{"compound": "elementary step (CH3)2NNH2* → N(CH3)2* + NH2* over Rh(111) at an (EtCp) precoverage of 1.9 per nm²", "system": "1.57 nm² cell", "method": "harmonic transition-state theory on RPBE//rev-vdW-DF2", "remark": "may be too fast, as any rise to the separated fragments isn't counted", "log10(k_f/s⁻¹) at 200 °C": 10.7, "log10(k_f/s⁻¹) at 300 °C": 11.1, "log10(k_f/s⁻¹) at 400 °C": 11.5}
{"compound": "ligand-loss step in which adsorbed Cu(CH3CH(CH3)NC(CH2)NCH(CH3)CH3) sheds its CH3CH(CH3)NC(CH2)NCH(CH3)CH3 ligand, which stays adsorbed, leaving Cu*, on η2-CuAl(001) terminated by both Al and Cu (axes b < c < a)", "method": "harmonic transition-state theory on RPBE//rev-vdW-DF2", "log10(k_f/s⁻¹) at 200 °C": 2.4, "log10(k_f/s⁻¹) at 300 °C": 4.3, "log10(k_f/s⁻¹) at 400 °C": 5.6, "log10 of the backward rate constant in site⁻¹ s⁻¹ at 300 °C and unit coverages": 5.7}
{"compound": "dissociation of adsorbed N2O into NO* and N* on Ru(0001) bearing 1.3 1,5-cyclooctadiene per nm²", "system": "1.59 nm² cell, cod: 1,5-cyclooctadiene", "method": "harmonic transition-state theory on optB88-vdW//rev-vdW-DF2", "remark": "the same calculation in rev-vdW-DF2 missed its lab check on clean surfaces' barriers", "log10(k_f/s⁻¹) at 200 °C": 11.8, "log10(k_f/s⁻¹) at 300 °C": 12.0, "log10(k_f/s⁻¹) at 400 °C": 12.2, "log10 of the backward rate constant in site⁻¹ s⁻¹ at 300 °C and unit coverages": -7.2, "decadic logarithm of the reactive sticking coefficient at 300 °C in the absence of blocking by the layer": 0.0}
{"compound": "reaction Hf(HN(CH3)2)(N(CH3)2)3N* → Hf(N(CH3)2)3N* + HN(CH3)2* on Hf/N-terminated HfN(100)", "method": "harmonic transition-state theory on rev-vdW-DF2", "remark": "this method missed its lab check on barriers; only an estimate, as no saddle converged", "log10(k_f/s⁻¹) at 200 °C": 5.1, "log10(k_f/s⁻¹) at 300 °C": 6.8, "log10(k_f/s⁻¹) at 400 °C": 8.1, "log10 of the backward rate constant in site⁻¹ s⁻¹ at 300 °C and unit coverages": 2.3}